Formula; System; Theory; Closest C-W approach [Å]; Bader partial charge on the C solute [e]; Dilation normal to the GB plane relative to the clean GB [Å]
C at the Σ13 (510)[001] symmetric tilt grain boundary in bcc W; interstitial, 3.91 solute atoms per nm²; r2SCAN; 2.24; -1.56; 0.06